BEEF-vdW run on L10 VRh finished: density of electronic states g(E) within roughly 0.2 eV on either side of the Fermi level = 1.159 states/eV per atom, mean magnitude of the group velocity on the Fermi surface = 4.184 10⁵ m/s
rSCAN run on Ni3Sn-type Ti3In finished: density of electronic states g(E) within roughly 0.2 eV on either side of the Fermi level = 0.881 states/eV per atom